Ca2Cs2H2ClF3 (Fmmm, #69) by DFT (PBEsol) (remark: doubtful: the cell and its end members may not have kept one structure) -> CsCaHF2–CsCaHCl2 mixing energy (P4/mmm endmembers as reference) 31.19 meV atom⁻¹
CaCsHClF (Pmmm, #47) by HSE06 hybrid DFT (remark: doubtful: the cell and its end members may not have kept one structure) -> CsCaHF2–CsCaHCl2 mixing energy (P4/mmm endmembers as reference) 45.54 meV atom⁻¹